Computed values

## NH2NH adsorbed on F-precovered Ir(111) with 11.6 F atoms per nm², simulation cell of 1.03 nm² in the surface plane
rev-vdW-DF2 results
remark: this method missed its lab check on clean surfaces
formation energy w.r.t. NH3(g) + H2(g): -1.26 eV
change in E_ads with respect to the pristine surface (positive = less strongly bound): -1.61 eV

## Hf0.5Zr0.5O2:C (3.12 cat%) in the monoclinic P21/c phase, no applied stress, one SQS realization with cell contents Zr16Hf15CO64
DFT-PBEsol results
remark: not checked against measurements
energy above the polar orthorhombic phase (Pca2_1): -57.5 meV per formula unit